First-principles data

A 2D form of TiS₂ (on the lattice of HfS2) was studied in DFT (LDA), where its electron affinity equals 5.85 eV.
A 2D form of Sn₂S₃Se was studied in HSE06@PBE (remark: doubtful), where its electron affinity equals 4.91 eV.